{"compound": "LaHf₂In₃", "space_group": "P4/mmm", "method": "r2SCAN", "mass density [g/cm³]": 9.483, "average nearest-neighbor distance ⟨dNN⟩ [Å]": 3.088, "lattice parameter a [Å]": 3.781, "cell length c [Å]": 10.29, "average distance from the Hf site to its 14 nearest neighbors [Å]": 3.313}
{"compound": "RhCu₂Al₂", "space_group": "P3m1", "method": "r2SCAN", "mass density [g/cm³]": 6.580, "average nearest-neighbor distance ⟨dNN⟩ [Å]": 2.458, "lattice parameter a [Å]": 4.014, "cell length c [Å]": 5.137, "average distance from the Rh site to its 11 nearest neighbors [Å]": 2.602}
{"compound": "TiPdCu₂", "space_group": "Pmmn", "method": "r2SCAN", "mass density [g/cm³]": 8.716, "average nearest-neighbor distance ⟨dNN⟩ [Å]": 2.588, "lattice parameter a [Å]": 4.424, "b-axis length [Å]": 5.206, "cell length c [Å]": 4.655, "average distance from the Cu site to its 12 nearest neighbors [Å]": 2.667}
{"compound": "lutetium monoxide", "space_group": "P6₃/mmc", "method": "r2SCAN", "mass density [g/cm³]": 12.20, "average nearest-neighbor distance ⟨dNN⟩ [Å]": 2.351, "lattice parameter a [Å]": 3.296, "cell length c [Å]": 5.525, "average distance from the Lu site to its 6 nearest neighbors [Å]": 2.351}
{"compound": "SnPb₃Cl₄I₄", "space_group": "P1", "method": "r2SCAN+rVV10", "mass density [g/cm³]": 5.500, "average nearest-neighbor distance ⟨dNN⟩ [Å]": 2.914, "lattice parameter a [Å]": 6.266, "b-axis length [Å]": 8.925, "cell length c [Å]": 9.292, "Pb–neighbour distance averaged over the 7 closest atoms [Å]": 3.183}
{"compound": "Ag₂In₄Ni₂BiSb₃", "space_group": "C2", "method": "r2SCAN", "mass density [g/cm³]": 8.572, "average nearest-neighbor distance ⟨dNN⟩ [Å]": 2.757, "lattice parameter a [Å]": 9.653, "b-axis length [Å]": 9.794, "cell length c [Å]": 5.616, "cell angle beta (conventional cell) [deg]": 94.26}
{"compound": "La3FeRu2Co6", "space_group": "C2/m", "method": "r2SCAN", "mass density [g/cm³]": 7.551, "average nearest-neighbor distance ⟨dNN⟩ [Å]": 2.525, "lattice parameter a [Å]": 7.201, "b-axis length [Å]": 12.46, "cell length c [Å]": 5.580, "cell angle beta (conventional cell) [deg]": 115.4}
{"compound": "WIr3", "space_group": "Pm-3m", "method": "r2SCAN", "mass density [g/cm³]": 21.67, "average nearest-neighbor distance ⟨dNN⟩ [Å]": 2.742, "lattice parameter a [Å]": 3.877, "average distance from the W site to its 12 nearest neighbors [Å]": 2.742}
{"compound": "BiInTe₃", "space_group": "P2₁/m", "method": "PBEsol", "mass density [g/cm³]": 6.891, "average nearest-neighbor distance ⟨dNN⟩ [Å]": 2.864, "lattice parameter a [Å]": 7.311, "b-axis length [Å]": 4.447, "cell length c [Å]": 10.48, "cell angle beta (conventional cell) [deg]": 91.88}
{"compound": "InGa3Sb3As", "space_group": "Pm", "method": "r2SCAN", "mass density [g/cm³]": 5.525, "average nearest-neighbor distance ⟨dNN⟩ [Å]": 2.580, "lattice parameter a [Å]": 7.112, "b-axis length [Å]": 4.323, "cell length c [Å]": 7.470, "cell angle beta (conventional cell) [deg]": 90.12}
{"compound": "MoNi₂Ru", "space_group": "P4/mmm", "method": "r2SCAN", "mass density [g/cm³]": 10.44, "average nearest-neighbor distance ⟨dNN⟩ [Å]": 2.574, "lattice parameter a [Å]": 2.574, "cell length c [Å]": 7.551, "average distance from the Ru site to its 12 nearest neighbors [Å]": 2.578}
{"compound": "Ge5Pb3C6", "space_group": "Cm", "method": "r2SCAN", "mass density [g/cm³]": 7.314, "average nearest-neighbor distance ⟨dNN⟩ [Å]": 1.941, "lattice parameter a [Å]": 30.55, "b-axis length [Å]": 3.273, "cell length c [Å]": 4.799, "cell angle beta (conventional cell) [deg]": 90.55}